HSE06 hybrid DFT predicts that substitutional N at the O site in an amorphous HfO2 stack between TiN(001) electrodes (in amorphous HfO2, 8.6 Å from the outermost electrode layer at interface 1, site with 3 Hf nearest neighbours, areal density 8.6×10¹³ cm⁻²) (remark: one site in one model; not checked against measurements) has an E_f(E_F,electrode) relative to molecular N2 and molecular O2 of 3.10 eV.